DFT results

r²SCAN, of the electrons alone, at long wavelengths predicts that Ta₉O₂₁(PO₄) (I-4) has a refractive index of 2.113 and a birefringence of 0.032.

r²SCAN+rVV10 gives Sn2I (P-3m1) a volume of 41 Å³/atom.